First-principles data

B2 YIn (space group Pm-3m), Hf substituting for Y (HfY), on 1 of 16 sublattice sites by MACE-MPA-0 (machine-learned potential) → substitution energy E_sub 1.30 eV
L12 Ni3Fe, Bi substituting for Ni (BiNi), on 1 of 24 sublattice sites by PET-OMat-S (machine-learned potential) → substitution energy E_sub 2.24 eV
trigonal InSb (indium(III) antimonide) (space group P3m1), Au substituting for In (AuIn), on 1 of 18 sublattice sites by r²SCAN (remark: doubtful) → substitution energy E_sub 1.18 eV
rhombohedral MgCrF6 (space group R-3), Fe substituting for Cr (FeCr), on 1 of 4 sublattice sites by PBEsol → substitution energy E_sub 2.89 eV
orthorhombic NbPt2 (space group Immm), Na substituting for Nb (NaNb), on 1 of 9 sublattice sites by r²SCAN (remark: doubtful) → substitution energy E_sub 2.98 eV
rock-salt chromium mononitride, Ir substituting for Cr (IrCr), on 1 of 16 sublattice sites by SevenNet-0 (machine-learned potential) (remark: not the ground state) → substitution energy E_sub 3.99 eV
Nb2V2C3 (space group R3m), Ta substituting for Nb (6-fold site), 1 in 8 by optB86b-vdW (remark: doubtful: it includes the strain energy of another functional's geometry) → substitution energy E_sub -0.25 eV
Sc6Ge2PS3 (space group P-1), I substituting for S (site 2 of 2), 1 in 9 by r²SCAN → substitution energy E_sub 2.93 eV